Simulation summary

According to CCSD(T)//ωB97X-D3(BJ), the gas-phase dissociative ionization e⁻ + Sc(MeCp) → Sc + MeCp⁺ + 2 e⁻ (remark: not checked against measurements; a ground state's spin is unsure) has a reaction threshold energy from thermochemistry at 0 K of 11.62 eV. At the RPBE//r²SCAN+rVV10 level, the reaction OH(surface) + 1/2 F2(g) → F(surface) + 1/2 O2(g) + 1/2 H2(g) on amorphous HfO2 with 6.7 OH per nm², after replacing 5.0 OH per nm² by F (1.20 nm² cell) (remark: not checked against measurements; a rebuilt layer, which a real surface needn't reach; one patch of a glass that a learned potential made) shows an avg. reaction energy, zero to current coverage of -0.88 eV. According to r²SCAN with a full core hole, a hydroxyl's O at interstitial H (charge +1) in a-InGaZnO₄ (remark: such values missed their lab check; a learned potential made the glass; some sites aren't minima in HSE06; some sites include a lasting rearrangement of the glass) has a chemical shift of the O K-edge NEXAFS onset from the same atom's defect-free value, mean across the 4 sites with 1 Ga and 1 Zn in the first coordination shell of 1.73 eV, a chemical shift of the O K-edge NEXAFS onset from the same atom's defect-free value, mean across the 7 sites with 1 Ga and 2 Zn in the first coordination shell of 2.01 eV, a chemical shift of the O K-edge NEXAFS onset from the same atom's defect-free value, mean across the 6 sites with 2 In and 1 Ga in the first coordination shell of 2.02 eV, a chemical shift of the O K-edge NEXAFS onset from the same atom's defect-free value, mean across the 4 sites with 2 In and 1 Zn in the first coordination shell of 1.87 eV, a shift of the onset of the O K-edge absorption (relative to the same atom without the defect, mean over the 3 sites where it's bonded to 3 In) of 2.13 eV and a chemical shift of the O K-edge NEXAFS onset from the same atom's defect-free value, mean across the 8 sites with 1 In and 1 Ga in the first coordination shell of 1.86 eV. At the r²SCAN+rVV10 level, the reaction C3H9OSi* + H* → C3H10OSi at a full inhibitor layer of (dimethylamino)trimethylsilane (bound by SiMe3(NMe2) + H* → SiC3H9* + C2H7N; 3.9 per nm²) on non-crystalline Ta₂O₅ with 4.7 surface OH groups per square nanometer (lateral cell area: 1.27 nm²) (remark: this method missed its lab check on layers' densities and losses; one patch of a glass that a learned potential made; the slab has a lower form) shows an energy barrier of 1.22 eV, a reaction energy excluding product desorption of 0.63 eV, a ΔE_rxn to the separated products of 1.61 eV and a desorption energy E_des of the gas-phase product of 0.98 eV.